Simulation summary

| formula | system | method | remark | result |
|---|---|---|---|---|
| titanium vacancy on the (001)-oriented surface of C49-structured TiSi2 terminated by both Si and Ti atoms | ideal, unreconstructed surface | RPBE + transition-state theory with r²SCAN vibrations | the same calculation in r2SCAN missed its lab check on pure metals' adatoms; a lower path may exist; a lower form of the defect may exist; may not be converged with the cell's size; uses lower magnetic states in which it wasn't relaxed; this ideal face wouldn't be stable in equilibrium | log10 of the surface mass-transport diffusivity δD in cm³/s at 100 °C (along [100], stoichiometric crystal) -44.8; log10 of the surface mass-transport diffusivity δD in cm³/s at 300 °C (along [100], stoichiometric crystal) -31.9; log10 of the surface mass-transport diffusivity δD in cm³/s at 400 °C (along [100], stoichiometric crystal) -28.3 |
| Si vacancy on Si-terminated fluorite NiSi2(111) | lowest-energy termination, no surface reconstruction | RPBE + transition-state theory with r²SCAN vibrations | the same calculation in r2SCAN missed its lab check on pure metals' adatoms; which defect holds an off-stoichiometry is unsure; this ideal face wouldn't be stable in equilibrium | log10 of the surface mass-transport diffusivity δD in cm³/s at 100 °C (stoichiometric crystal) -31.2; log10 of the surface mass-transport diffusivity δD in cm³/s at 300 °C (stoichiometric crystal) -23.4; log10 of the surface mass-transport diffusivity δD in cm³/s at 400 °C (stoichiometric crystal) -21.2 |